First-principles data

LaRu3GeSi (space group P6_3/mmc, #194) by SevenNet-l3i5 (machine-learned potential) (remark: doubtful) -> ΔE relative to the P-6c2 configuration -18.27 meV atom⁻¹